| Formula | Functional | Remark | Bond dissociation enthalpy at 298 K [kJ/mol] |
|---|---|---|---|
| gas-phase reaction NbCl4I → NbCl4 + I | r²SCAN-D4//PBE0-D3(BJ) | not checked against measurements | 159.6 |